Calculated properties

Q: What does r2SCAN with HSE06 band edges give for Mn on Si's site in Si2CN4 (Aea2) (remark: a further charge may be stable; this method missed its lab check)?
A: The most positive stable charge is 1 e and the lowest thermodynamically stable charge state is -2 e.

Q: What does r2SCAN+rVV10//rev-vdW-DF2 give for AlCpCl adsorbed on Al-terminated Ni2Al3(10-11) (remark: the same calculation in rev-vdW-DF2 missed its lab check)?
A: The formation energy relative to Al(s), CH4(g), HCl(g) and H2(g) is 3.81 eV.

Q: What does DFT (r2SCAN) give for the Na-Cl pair (Na_Zn–Cl_S) in sphalerite (ZnS) (in its lowest form at each charge) (remark: not checked against measurements)?
A: The Ω_rel at q = 0 is 15.4 Å³, the slope of the defect formation energy versus biaxial strain in the (001) plane (tensile positive) for charge state 0 is -61 meV/%, the lowest slope of formation energy vs. tensile strain among defect orientations, uniaxial stress along [110], charge 0 is -31 meV/% and the highest slope of formation energy vs. tensile strain among defect orientations, uniaxial stress along [110], charge 0 is -31 meV/%.

Task: estimate the harmonic transition-state theory on RPBE//rev-vdW-DF2 result for NiCl2* dissociation to NiCl* and Cl* on the Ni/Si-terminated NiSi(111) surface at a preadsorbed Ni coverage of 7.8 nm⁻² (1.16 nm² cell) (remark: it may split as it lands; the barrier may be too high, as the path starts above the reactants' lowest state; the saddle has no imaginary mode on a rigid slab).
Answer: log10(kf/s⁻¹) at 200 °C 9.9, log10(kf/s⁻¹) at 300 °C 10.4 and log10(kf/s⁻¹) at 400 °C 10.7

Q: What does rev-vdW-DF2 give for an ordered monolayer of the carboxylic acid C13H26O2 (R-COOH → RCOO* + H*, R = dodecyl, H* on a surface anion) on bare rutile GeO2(110) (4.2 molecules per nm², 3 per cell) (remark: sensitive to the slab's thickness; protons moved, so the layer isn't quite the equation's product)?
A: The gauche defect count of the molecular tails is 0 per cell, the average number of molecule–surface bonds is 1.33 per molecule and the average adsorbate–substrate bond length d(O–Ge) is 2.02 Å.

Task: estimate the rev-vdW-DF2 result for the reaction Zr(CH3NCH2)(N(CH3)2)3* → Zr(N(CH3)2)3* + CH3NCH2* on Al-terminated D023-ZrAl3(110) (remark: this method puts whole depositions too far uphill).
Answer: energy change of the surface reaction, each species adsorbed on its own 0.10 eV

Q: What does r2SCAN+rVV10//rev-vdW-DF2 give for HCOOH* dissociation to HCO* + OH* on Rh(111) with 1.9 acac/nm² preadsorbed (1.57 nm² cell, acac: acetylacetonate) (remark: the same calculation in rev-vdW-DF2 missed its lab check on clean surfaces' barriers; any barrier to entering the layer is left out; the slab's lower magnetic state isn't used)?
A: The saddle-point energy with respect to the gaseous reactant is -0.67 eV.

Q: What does ωB97X-D3(BJ) give for the entrance-channel complex of the gas-phase Al(CH3)(OH)Cl + H2O → Al(OH)2Cl + CH4 protolysis (singlet)?
A: The relative entropy at 298 K and 1 bar (vs. separated reactants) is -134.7 J/(mol K) and the Hirshfeld group charge Q of the atoms originating from the first reactant is -0.27 e.

Task: estimate the PBEsol on HSE06 geometries result for the Y-Ta pair (Y_Hf–Ta_Hf) in ferroelectric orthorhombic HfO2 (charge +1, spin 1/2, about C1 symmetry, nucleus: Ta with 7 O at 1.92 to 2.25 Å, part of the defect, 4.84 Å from the atom with the most spin) (remark: transition-metal guests' couplings missed their lab check; the electron may be partly the host's own; the isotropic part lacks core polarization).
Answer: axial component b of the ¹⁸¹Ta hyperfine tensor (A∥ = A_iso + 2b) 0.23 MHz

Q: What does DFT (r2SCAN) give for an O atom (bonded to 1 Ga and 2 Zn; 1.80 Å from the defect) at interstitial H (charge -1; as a hydroxyl; nearest metals Zn at 2.5 Å, Zn at 2.6 Å, Ga at 2.7 Å, In at 2.9 Å and Zn at 3.0 Å) in a-InGaZnO (In:Ga:Zn = 1:1:2) (remark: not checked against measurements; a learned potential made the glass; metals trap two of the electrons, and in HSE06 such forms are almost never as stable as charge +1; includes a lasting rearrangement of the glass; without the cell's charged background, about 0.2 eV higher per unit of positive charge; with the core hole its sign may differ)?
A: The initial-state O 1s core-level shift (CLS) from the mean O binding energy in the defect-free film is 0.12 eV and the defect-induced initial-state shift in the O 1s binding energy of the same atom is 0.39 eV.

Task: estimate the TASK on r2SCAN geometries result for W-doped InGaZnO4 (R3m, 4% of Zn sites, 4.9×10²⁰ cm⁻³) (crystal with Ga and Zn in separate layers, periodic array of neutral dopants, at the undoped r2SCAN lattice, site symmetry 3m, no spin-orbit coupling) (remark: not checked against measurements).
Answer: Fermi level position above the CBM (pristine host, same electron density, compensating jellium) 1.061 eV

Task: estimate the r2SCAN-D4//ωB97X-D3(BJ) result for the gas-phase silylation RhCl3 + SiH2Cl2 → Rh(SiHCl2)Cl2 + HCl (remark: not checked against measurements; a ground state's spin is unsure).
Answer: H(products) − H(reactants) at 298 K -79.7 kJ mol⁻¹

Task: estimate the r2SCAN-D4/SMD//B3LYP-D4 with no outer waters result for the aqueous conversion of [VO(NH2OH)(H2O)4]²⁺ (distorted octahedral, doublet, ligand bound by 1 O on N, protonated at amine N) to [VO(NH2OH)(H2O)3]²⁺ (trigonal bipyramidal, doublet, ligand bound by 1 O on N, protonated at amine N) (balanced by liquid water; ligand, in any protonation state: hydroxylamine) (remark: not checked against measurements).
Answer: standard ΔG at 25 °C 13.4 kJ mol⁻¹

Task: estimate the DD-RSH-CAM result for a substitutional Ag impurity at the In site in InAlP2 (#115).
Answer: nearest-neighbour Ag–P distance, charge state +1 2.50 Å, off-center displacement of Ag (charge state +1) 0.03 Å, nearest-neighbour Ag–P distance, charge state 0 2.51 Å, off-center displacement of Ag (charge state 0) 0.01 Å, nearest-neighbour Ag–P distance, charge state -1 2.50 Å and off-center displacement of Ag (charge state -1) 0.02 Å

Q: What does r2SCAN+rVV10 give for the short-circuited Ru(0001)/Pca2_1-Hf0.5Zr0.5O2(111)/Ru(0001) heterostructure (6 cation planes thick, ordered alloy, hcp Ru strained to fit the film, abrupt single-domain model, polarization counted from cubic fluorite, with Zn in place of all the outermost cations and 1 O removed for each outermost cation at its top interface, polarized toward the top interface, planes counted from the interface that the polarization points away from) (remark: not checked against measurements)?
A: The mean net Bader charge on the cations of cation layer 1 is 2.58 e, the mean net Bader charge on the cations of cation layer 2 is 2.67 e, the mean net Bader charge on the cations of cation layer 3 is 2.68 e, the mean net Bader charge on the cations of cation layer 4 is 2.68 e, the mean net Bader charge on the cations of cation layer 5 is 2.66 e and the mean net Bader charge on the cations of cation layer 6 is 0.90 e.

Q: What does transition-state theory with Eckart tunneling on r2SCAN-D4//ωB97X-D3(BJ) give for the bimolecular gas-phase exchange WOCl4 + GeH4 → WH(O)Cl3 + GeH3Cl (remark: not checked against measurements; part of the path wasn't followed, so the barrier may be higher)?
A: The log10 of the high-pressure-limit rate constant (cm³ molecule⁻¹ s⁻¹) at 100 °C is -27.4, the log10 of the high-pressure-limit rate constant (cm³ molecule⁻¹ s⁻¹) at 200 °C is -24.4, the log10 of the high-pressure-limit rate constant (cm³ molecule⁻¹ s⁻¹) at 300 °C is -22.4 and the log10 of the high-pressure-limit rate constant (cm³ molecule⁻¹ s⁻¹) at 400 °C is -21.0.